Computed values

Task: estimate the DFT (PBEsol) result for Nb3Co (space group Pm-3n).
Answer: compression modulus 208 GPa

Task: estimate the DFT (PBEsol) result for hexagonal Mg3PdAl3SnGe (space group P-6).
Answer: compression modulus 74 GPa

Q: What does PET-OMat-S (machine-learned potential) give for tetragonal IrCo4 (space group I4/mmm)?
A: The compression modulus is 181 GPa.

Task: estimate the DFT (PBEsol) result for RbK2TeH (space group P4/mmm).
Answer: compression modulus 16 GPa

Task: estimate the DFT (PBEsol) result for monoclinic La4AlGa3 (space group C2/m).
Answer: compression modulus 61 GPa

Task: estimate the MACE-MPA-0 (machine-learned potential) result for HfZr2N (space group Cmc21).
Answer: compression modulus 138 GPa

Task: estimate the DFT (PBEsol) result for tetragonal Hg2GePbP4 (space group I-4).
Answer: compression modulus 66 GPa

Q: What does PET-OMat-S (machine-learned potential) give for BaPdBiSb (space group Cmcm)?
A: The compression modulus is 49 GPa.

Task: estimate the MACE-MPA-0 (machine-learned potential) result for hexagonal Sr3PtAl3Sn2 (space group P-62m).
Answer: compression modulus 51 GPa

Q: What does DFT (PBEsol) give for cubic B4AsP3 (space group P-43m)?
A: The compression modulus is 162 GPa.

Task: estimate the MACE-MPA-0 (machine-learned potential) result for hexagonal BaSr3S4 (space group P6_3/mmc).
Answer: compression modulus 45 GPa

Q: What does MACE-MPA-0 (machine-learned potential) give for Zr3TiMo2N6 (space group C2/m)?
A: The compression modulus is 268 GPa.

Q: What does HSE06 hybrid DFT give for tetragonal Al2SiS (space group I-42d)?
A: The compression modulus is 71 GPa.

Task: estimate the PET-MAD-S 1.6 (machine-learned potential) result for monoclinic Ge2Mg2Se3Te (space group Cm).
Answer: compression modulus 42 GPa

Task: estimate the MACE-MPA-0 (machine-learned potential) result for orthorhombic EuAuZn2Ge (space group Fmm2).
Answer: compression modulus 67 GPa

Q: What does SevenNet-0 (machine-learned potential) give for tetragonal TaMo6 (space group I4/mmm)?
A: The compression modulus is 200 GPa.